Simulation summary

(0001) surface of β-Si3N4 bearing 6.0 chlorine atoms and 6.0 NH groups per square nanometer, reaction Cl* + aniline → NHPh* + HCl, 1.50 nm² cell, gas at 10 Pa
functional: transition-state theory on rev-vdW-DF2//r²SCAN+rVV10
remark: this method missed its lab check on sticking probabilities
activation energy for reaction out of the adsorbed state from the Arrhenius equation at 250 °C: 1.67 eV
log10 of the forward rate constant from the adsorbed state (s⁻¹) at 250 °C: -5.5
log10 of the rate constant of the reverse reaction in s⁻¹ at 250 °C: -1.8
log10 of the reaction probability per surface collision at 250 °C: -19.4

bare (0001) face of ruthenium, reaction Ru(PhEt)(Et-chd) → Ru(PhEt)* + Et-chd* (Ru(PhEt)(Et-chd) = (1-ethyl-1,4-cyclohexadiene)(ethylbenzene)ruthenium) at a full inhibitor layer of butanethiol (bound by BuSH → C4H9S* + ½ H2; 5.7 per nm²), less one molecule per cell,, 1.57 nm² cell, gas at 10 Pa
functional: transition-state theory on optB88-vdW//r²SCAN+rVV10
remark: not checked against measurements; from a constrained structure, not a true saddle; with estimated vibrations
activation energy for reaction out of the adsorbed state from the Arrhenius equation at 250 °C: 5.26 eV
log10 of the forward rate constant from the adsorbed state (s⁻¹) at 250 °C: -35.7
log10 of the reaction probability per surface collision at 250 °C: -45.7

bare TiN(100) slab, reaction Ru(chd)(CO)3 → C9H7O3Ru* + H* (by C-H scission, on the surface's metal atoms; Ru(chd)(CO)3 = tricarbonyl(1,3-cyclohexadiene)ruthenium) at a full inhibitor layer of butanethiol (bound by BuSH → C4H9S* + ½ H2; 5.6 per nm²), 1.78 nm² cell, gas at 10 Pa
functional: transition-state theory on optB88-vdW//r²SCAN+rVV10
remark: not checked against measurements; from a constrained structure, not a true saddle; its electronic state is in doubt; the inhibitors move aside, over an unknown barrier; the reference layer relaxed to a lower form; with estimated vibrations
activation energy for reaction out of the adsorbed state from the Arrhenius equation at 250 °C: 5.40 eV
log10 of the forward rate constant from the adsorbed state (s⁻¹) at 250 °C: -39.7

hydroxylated m-ZrO2(-111) with 4.5 bridging OH/nm², reaction [C4H10O3P]H* + HfCl4 → [C4H10O3P]HfCl3* + HCl at a full inhibitor layer of butylphosphonic acid (bound by BuPO3H2 + OH* → PC4H10O3* + H2O; 4.5 per nm²), less one molecule per cell,, 1.33 nm² cell, gas at 10 Pa
functional: transition-state theory on r²SCAN+rVV10
remark: not checked against measurements; an unconfirmed saddle; the reference layer relaxed to a lower form; with estimated vibrations
activation energy for reaction out of the adsorbed state from the Arrhenius equation at 250 °C: 0.47 eV
log10 A (s⁻¹), reaction from the adsorbed state, 250 °C: 12.2
log10 of the forward rate constant from the adsorbed state (s⁻¹) at 250 °C: 7.7
log10 of the reaction probability per surface collision at 250 °C: -5.4

methyl-terminated amorphous SiO2 with residual OH (2.8 Si-CH3 and 1.4 OH per nm²), a model of SiOCH, reaction O-H* + butanal → O-(butanal·H)*, 1.45 nm² cell, gas at 10 Pa
functional: transition-state theory on HSE06-D3(BJ)//r²SCAN+rVV10
remark: r2SCAN+rVV10 missed its lab check on sticking probabilities; one patch of a glass that a learned potential made; the slab may have a lower form
activation energy for reaction out of the adsorbed state from the Arrhenius equation at 250 °C: 1.82 eV
log10 of the forward rate constant from the adsorbed state (s⁻¹) at 250 °C: -5.3
log10 of the rate constant of the reverse reaction in s⁻¹ at 250 °C: -3.6
log10 of the forward turnover frequency in s⁻¹ at 250 °C, neglecting the reverse reaction: -10.7

amorphous HfO2 surface with an OH density of 6.7 nm⁻², reaction [C5H7O2]* + HfCp(NMe2)3 → NMe2* + [C5H7O2]Hf(C5H5)(NMe2)2* (HfCp(NMe2)3 = (cyclopentadienyl)tris(dimethylamido)hafnium) at a full inhibitor layer of acetylacetone (enol) (bound by Hacac + OH* → C5H7O2* + H2O; 3.3 per nm²), 1.19 nm² cell, gas at 10 Pa
functional: transition-state theory on optB88-vdW//r²SCAN+rVV10
remark: not checked against measurements; a higher saddle may lie on the way; from a constrained structure, not a true saddle; one patch of a glass that a learned potential made; with estimated vibrations
activation energy for reaction out of the adsorbed state from the Arrhenius equation at 250 °C: 2.19 eV
log10 of the forward rate constant from the adsorbed state (s⁻¹) at 250 °C: -13.0
log10 of the rate constant of the reverse reaction in s⁻¹ at 250 °C: 2.4
log10 of the forward turnover frequency in s⁻¹ at 250 °C, neglecting the reverse reaction: -19.6

bare (110) face of tungsten, reaction Ru(tmm)(CO)3 → C7H5O3Ru* + H* (by C-H scission; Ru(tmm)(CO)3 = tricarbonyl(trimethylenemethane)ruthenium) at a full inhibitor layer of acetylacetone (enol) (bound by Hacac → C5H7O2* + ½ H2; 2.7 per nm²), less one molecule per cell,, 1.48 nm² cell, gas at 10 Pa
functional: transition-state theory on r²SCAN+rVV10
remark: not checked against measurements; with estimated vibrations
activation energy for reaction out of the adsorbed state from the Arrhenius equation at 250 °C: 0.33 eV
log10 A (s⁻¹), reaction from the adsorbed state, 250 °C: 13.1
log10 of the forward rate constant from the adsorbed state (s⁻¹) at 250 °C: 9.9
log10 of the rate constant of the reverse reaction in s⁻¹ at 250 °C: 7.4
log10 of the reaction probability per surface collision at 250 °C: 0.0

bare (111) face of copper, reaction HfCl4 → HfCl3* + Cl* at a full inhibitor layer of CF3COOH (bound by CF3COOH → C2O2F3* + ½ H2; 6.1 per nm²), less one molecule per cell,, 1.48 nm² cell, gas at 10 Pa
functional: transition-state theory on optB88-vdW//r²SCAN+rVV10
remark: not checked against measurements; from a constrained structure, not a true saddle; the inhibitors move aside, over an unknown barrier; the top may be a constrained point on the way into the layer; with estimated vibrations
activation energy for reaction out of the adsorbed state from the Arrhenius equation at 250 °C: 0.58 eV
log10 of the forward rate constant from the adsorbed state (s⁻¹) at 250 °C: 8.4
log10 of the rate constant of the reverse reaction in s⁻¹ at 250 °C: 4.0
log10 of the forward turnover frequency in s⁻¹ at 250 °C, neglecting the reverse reaction: 2.7

OH-terminated a-MoO3 (4.1 OH/nm²) as a model for molybdenum native oxide, reaction [C2H5O]* + Hf(NMe2)4 → NMe2* + [C2H5O]Hf(NMe2)3 (Hf(NMe2)4 = tetrakis(dimethylamido)hafnium) at a full inhibitor layer of ethanol (bound by EtOH + OH* → C2H5O* + H2O; 3.4 per nm²), 1.46 nm² cell, gas at 10 Pa
functional: transition-state theory on rev-vdW-DF2//r²SCAN+rVV10
remark: not checked against measurements; from a constrained structure, not a true saddle; one patch of a glass that a learned potential made; with estimated vibrations
activation energy for reaction out of the adsorbed state from the Arrhenius equation at 250 °C: 0.09 eV
log10 of the forward rate constant from the adsorbed state (s⁻¹) at 250 °C: 12.2
log10 of the rate constant of the reverse reaction in s⁻¹ at 250 °C: 8.6
log10 of the reaction probability per surface collision at 250 °C: 0.0

H-terminated Si(110) (one H per top-layer Si atom), reaction PH2(tBu) → PH(tBu)* + H* (opening one of the surface's Si-Si bonds; PH2(tBu) = (tert-butyl)phosphine), 1.25 nm² cell, gas at 10 Pa
functional: transition-state theory on r²SCAN+rVV10
remark: this method missed its lab check on sticking probabilities
activation energy for reaction out of the adsorbed state from the Arrhenius equation at 250 °C: 1.54 eV
log10 A (s⁻¹), reaction from the adsorbed state, 250 °C: 11.7
log10 of the forward rate constant from the adsorbed state (s⁻¹) at 250 °C: -3.1
log10 of the rate constant of the reverse reaction in s⁻¹ at 250 °C: 1.9
log10 of the forward turnover frequency in s⁻¹ at 250 °C, neglecting the reverse reaction: -12.8

wurtzite CoO(0001) with 5.7 bridging OH per nm² (a model of native cobalt oxide), reaction MoCl5 → MoCl4* + Cl*, 1.40 nm² cell, gas at 10 Pa
functional: transition-state theory on HSE06-D3(BJ)//r²SCAN+rVV10
remark: r2SCAN+rVV10 missed its lab check on sticking probabilities; a higher saddle may lie on the way; a lower path may exist; includes a rearrangement of the surface; other bonds change too
activation energy for reaction out of the adsorbed state from the Arrhenius equation at 250 °C: 0.45 eV
log10 of the forward rate constant from the adsorbed state (s⁻¹) at 250 °C: 8.5
log10 of the forward turnover frequency in s⁻¹ at 250 °C, neglecting the reverse reaction: 4.1

amorphous Ta2O5 surface with an OH density of 4.7 nm⁻², reaction O-H* + hexyne → O-(hexyne·H)* (hexyne = 3-hexyne), 1.27 nm² cell, gas at 10 Pa
functional: transition-state theory on rev-vdW-DF2//r²SCAN+rVV10
remark: this method missed its lab check on sticking probabilities; a lower path may exist; one patch of a glass that a learned potential made; the saddle may be that of another motion; the slab has a lower form
activation energy for reaction out of the adsorbed state from the Arrhenius equation at 250 °C: 1.37 eV
log10 of the forward rate constant from the adsorbed state (s⁻¹) at 250 °C: -1.7
log10 of the rate constant of the reverse reaction in s⁻¹ at 250 °C: -7.1
log10 of the reaction probability per surface collision at 250 °C: -11.4

amorphous Al2O3 surface with an OH density of 7.2 nm⁻², reaction acetone → acetone* (bound by its C and its O), 1.11 nm² cell, gas at 10 Pa
functional: transition-state theory on r²SCAN+rVV10
remark: this method missed its lab check on sticking probabilities; a lower path may exist; includes a surface proton's move; one patch of a glass that a learned potential made; the slab has a lower form
activation energy for reaction out of the adsorbed state from the Arrhenius equation at 250 °C: 1.08 eV
log10 A (s⁻¹), reaction from the adsorbed state, 250 °C: 12.0
log10 of the forward rate constant from the adsorbed state (s⁻¹) at 250 °C: 1.6
log10 of the forward turnover frequency in s⁻¹ at 250 °C, neglecting the reverse reaction: -1.7

bare (110) face of molybdenum, reaction Ru(EtCp)2 → C14H17Ru* + H* (by C-H scission; Ru(EtCp)2 = bis(ethylcyclopentadienyl)ruthenium) at a full inhibitor layer of pyridine (bound by pyridine → C5H4N* + ½ H2; 4.6 per nm²), 1.54 nm² cell, gas at 10 Pa
functional: transition-state theory on optB88-vdW//r²SCAN+rVV10
remark: not checked against measurements; the inhibitors move aside, over an unknown barrier; with estimated vibrations
activation energy for reaction out of the adsorbed state from the Arrhenius equation at 250 °C: 1.74 eV
log10 of the forward rate constant from the adsorbed state (s⁻¹) at 250 °C: -3.9
log10 of the rate constant of the reverse reaction in s⁻¹ at 250 °C: 8.6
log10 of the reaction probability per surface collision at 250 °C: -14.2